Simulation summary

Q: What does LAK + Boltzmann transport with a constant relaxation time give for Heusler ScPd2Sn [Fm-3m] (r2SCAN-optimized geometry) (remark: the same calculation in r2SCAN missed its lab check on Hall coefficients for a constant mean free path)?
A: The 295 K ordinary Hall coeff. (low field, − for electrons, + for holes) is 3.53 ×10⁻¹⁰ m³/C.

Q: What does rev-vdW-DF2 give for the reaction of adsorbed SiI with adsorbed H to give adsorbed HI and adsorbed Si on the (100) surface of CoSi terminated by both Co and Si (remark: not checked against measurements)?
A: The reaction energy E_rxn, non-interacting separate adsorbates is 1.19 eV.

Task: estimate the r2SCAN on HSE06 geometries result for a N(i) center in 3C-silicon carbide (3C polytype, charge 0, spin 1/2, about C2v symmetry, nucleus: N with 1 C at 1.38 Å and 2 Si at 1.70 Å, part of the defect, 1.38 Å from the atom with the most spin) (remark: in a test radical the isotropic part was over 25% off the all-electron value).
Answer: isotropic hyperfine parameter A_iso of ¹⁴N 2.35 MHz and ¹⁴N dipolar HFCC A_dip (A∥ = A_iso + 2A_dip) 4.19 MHz

Task: estimate the PBEsol on r2SCAN geometries result for a Cu(Ta) center in hexagonal tantalum nitride [P-6m2] (Δμi ≤ 0 and vacancy E_f ≥ 0 as the only bounds on the rich limits, no limits from other compounds) (remark: not checked against measurements).
Answer: E_sol(Cu), Ta-rich, μ_Cu = E_bulk(Cu) 4.01 eV and E_sol(Cu), N-rich, μ_Cu = E_bulk(Cu) 1.35 eV